## orthorhombic Sb2Se3 [Pnma], Ru on Sb's site, on the 4c site with 5 Se neighbours at a mean 2.84 Å
DD-RSH-CAM results
remark: this charge state isn't settled
shortest Ru–Se separation, defect charge -1: 2.38 angstrom
off-center displacement of Ru (charge state -1): 0.26 angstrom

## cristobalite-like GeSe2 [I-42d], Ru on Ge's site
HSE06 hybrid DFT results
shortest Ru–Se separation, defect charge -3: 2.33 angstrom
off-center displacement of Ru (charge state -3): 0.58 angstrom